- InB4PSb4 in I-4: PET-MAD-S 1.6 (machine-learned potential) frequency of the lowest Γ-point optical mode (negative values denote imaginary frequencies) 85.18 cm-1
- AlGa3N2Sb2 in R3m: PBEsol frequency of the lowest Γ-point optical mode (negative values denote imaginary frequencies) 26.60 cm-1